With DFT-r2SCAN, we obtain for MoCr4Pt (#216) a computed energy gap of 0.00 eV.

With r²SCAN+rVV10, we obtain for Zr4AsTe5 (#12) a hyperbolic spectral bandwidth Δ(ħω) of 0.25 eV and a ⟨ε_2^inter⟩ (800–2500 nm) of 15.

With DFT-r2SCAN, we obtain for L21 PrAu2In an In 5p orbital occupancy per atom of 2.3 and a normalized first moment of the occupied In 5p projected density of states about E_F of -2.70 eV.

With DFT-r2SCAN, we obtain for CrCo2Zn2 (#139) an optical absorption per unit volume of a small spherical particle in water between 400 and 700 nm of 8.5 μm²/μm³ and an optical absorption per unit volume of a small spherical particle in water between 700 and 1350 nm of 4.0 μm²/μm³.